DFT results

ordered Ba0.5Sr0.5ZrO3 in Pmn21, no. 31; PBE; electron effective mass m* 0.64 m_0
Ga2TeSe in P63mc, sheet, 3 layers; PBE+D3; electron effective mass m* 0.14 m_0
rhombohedral WS2; SCAN; electron effective mass m* 0.56 m_0
In6TeSSe4 in Cm, no. 8, two-dimensional crystal, 2L; LDA; electron effective mass m* 0.15 m_0
ordered GaIn0.5Al0.5O3 in Cm, no. 8; PBEsol; electron effective mass m* 0.25 m_0
Cd3ZnSe2Te2 in Cm; PBE; electron effective mass m* 0.05 m_0
Tl2O in R-3m, sheet, 2 layers; LDA (VWN); electron effective mass m* 0.12 m_0
TaScO4 in P21, no. 4; PBE; electron effective mass m* 2.00 m_0